{"formula": "BaZn₂AlGa₄", "sg": "Immm", "xc": "HSE", "remark": "doubtful: it includes the strain energy of another functional's geometry", "energy relative to the composition-weighted average of BaZn₂Al₅ and BaZn₂Ga₅ in their Immm forms [meV/atom]": -7.898}